{"formula": "Cd₄Zn₃HgSe₈", "sg": "Cm", "xc": "DFT-r2SCAN", "remark": "doubtful: it includes the strain energy of another functional's geometry", "energy of mixing from CdHgSe2 and CdZnSe2 in the Pmn21 structure [meV/atom]": 3.712}